Simulation summary

formula, space group, functional, remark, result
rubidium germanium bromide (RbGeBr3), R3c, r2SCAN+rVV10, without LO-TO splitting, highest zone-center phonon 203 cm⁻¹
ZnRh2Co, Pmc21, DFT-r2SCAN, the magnetic order is undecided, magnetic moment 0.0 μB per atom